formula & symmetry & case & theory & remark & result \\
\hline
tetragonal In$_{4}$SnSb (indium tin antimonide) & P4/mmm & - & HSE06 & - & computed band gap E$_{g}$ 0.00 eV \\
cubic NiAlGe (nickel aluminum germanide) & F-43m & - & SevenNet-l3i5 (machine-learned potential) & - & volume per atom 14.9 Å3/atom \\
monoclinic KY$_{2}$NbO$_{6}$ (potassium yttrium niobium oxide) & C2/m & - & r²SCAN & - & volume per atom 13.9 Å3/atom \\
trigonal CsGeP & P3m1 & - & GGA-PBEsol & - & incompressibility 36 GPa \\
InGa3SbAs3 & Amm2 & at 2 GPa & GGA-PBEsol & without LO-TO splitting & highest phonon wavenumber at q = 0 (without LO–TO splitting) 259 cm-1 \\
cubic CaSiF6 & Fm-3m & - & LDA & doubtful & hole eff. mass (directional harmonic avg.) 4.311 m0 \\
monoclinic SbSO$_{3}$F & P2$_{1}$/m & - & GGA-PBEsol & doubtful & volume per atom 17.0 Å3/atom \\
orthorhombic Sr$_{3}$Ga$_{2}$SnGe (strontium gallium tin germanide) & Imm2 & - & SevenNet-l3i5 (machine-learned potential) & - & lowest optical phonon frequency at Γ (imaginary shown as negative) 30.26 cm-1 \\